SevenNet-l3i5+D3(BJ) (machine-learned potential) run on Sr4CdS5 in I4/mmm (remark: without LO-TO splitting) finished: highest zone-center phonon frequency = 320 cm-1
BEEF-vdW run on NiPtCu8 in P4/m, no. 83 finished: formation energy = 0.0 eV/atom
r2SCAN run on In2Au4AsBi in Fmmm, on the lattice of In2Au4SbBi finished: lowest optical phonon at the zone centre (negative if imaginary) = 20.29 cm⁻¹
r2SCAN run on KMg2Cd2Bi3 in R-3m, no. 166 (remark: without LO-TO splitting) finished: highest zone-center phonon frequency = 265 cm-1
r2SCAN+SOC run on D023 Pd3In finished: volume = 16 Å³/atom
SevenNet-l3i5 (machine-learned potential) run on Cd2HgZnSe3S in Pmm2, no. 25 finished: formation energy = -0.5 eV/atom
PBEsol run on Y2InAlS6 in R3, no. 146 (remark: doubtful) finished: mean electron effective mass = 0.72 m_e
r2SCAN+D3(BJ)-ATM run on Cs2SrMg2S4 in C2/m, no. 12 finished: lowest optical phonon at the zone centre (negative if imaginary) = 41.09 cm⁻¹, mean electronic relative permittivity = 3.664, long-wavelength refractive index (mean over directions) = 1.914